gadolinium disilicate (Gd2Si2O7) (space group C2/m) was studied in r2SCAN meta-GGA, where its bulk modulus B_0 equals 141 GPa.
Within r2SCAN meta-GGA, zirconium trihydride (ZrH3) (space group Pm-3n) is found to have a bulk modulus B_0 of 147 GPa.
LaBa4O5 (space group I4) was studied in r2SCAN meta-GGA, where its bulk modulus B_0 equals 75 GPa.
Within r2SCAN meta-GGA, Ba3Nb6Si4O26 (space group P31m) is found to have a bulk modulus B_0 of 93 GPa.
CdSbAs (space group Pna21) was studied in r2SCAN meta-GGA, where its bulk modulus B_0 equals 43 GPa.
Within r²SCAN+U, VNbBa2O6 (space group I4/mmm) is found to have a bulk modulus B_0 of 165 GPa.
ZnSb2 (space group C2/c) was studied in r2SCAN meta-GGA, where its bulk modulus B_0 equals 48 GPa.
Zr2InN (space group P63/mmc) was studied in r2SCAN meta-GGA, where its bulk modulus B_0 equals 143 GPa.
Within r2SCAN meta-GGA, Ra2YBiO6 (space group Fm-3m) is found to have a bulk modulus B_0 of 125 GPa.
Within r²SCAN+rVV10, Pb3Na2Cl8 (space group C2/m) is found to have a bulk modulus B_0 of 20 GPa.
Within r²SCAN+rVV10, WCoYO6 (space group Pna21) is found to have a bulk modulus B_0 of 198 GPa.
ThCN (space group C2/m) was studied in r2SCAN meta-GGA, where its bulk modulus B_0 equals 106 GPa.
Ga2Zn2SrN4 (space group P4/m) was studied in r2SCAN meta-GGA, where its bulk modulus B_0 equals 141 GPa.
Zr2Rh2O7 (space group Fd-3m) was studied in r2SCAN meta-GGA, where its bulk modulus B_0 equals 255 GPa.
CoScB2O6 (space group R-3) was studied in r2SCAN meta-GGA, where its bulk modulus B_0 equals 205 GPa.
Ca2O2F2 (space group C2/m) was studied in r²SCAN+rVV10, where its bulk modulus B_0 equals 95 GPa.
Within r2SCAN meta-GGA, manganese(II) hexacyanoruthenate(II) (Mn2Ru(CN)6) (space group P-31m) is found to have a bulk modulus B_0 of 70 GPa.
Cs3AlCH2Te2 (space group Pbca) was studied in r2SCAN meta-GGA, where its bulk modulus B_0 equals 11 GPa.
AgLi5B6C6 (space group R-3m) was studied in r2SCAN meta-GGA, where its bulk modulus B_0 equals 163 GPa.
Within r²SCAN+rVV10, Cs3TaTe2S2 (space group Pnma) is found to have a bulk modulus B_0 of 15 GPa.
RhAlCu2O4 (space group P-3m1) was studied in r²SCAN+U, where its bulk modulus B_0 equals 178 GPa.
Within r2SCAN meta-GGA, SnPa3N4 (space group P4/mmm) is found to have a bulk modulus B_0 of 127 GPa.
PbNb5Ti2Zr2 (space group P4/mmm) was studied in r2SCAN meta-GGA, where its bulk modulus B_0 equals 131 GPa.
Within r²SCAN+rVV10, ordered Sn0.5Ge0.5Te (space group R3m) is found to have a bulk modulus B_0 of 36 GPa.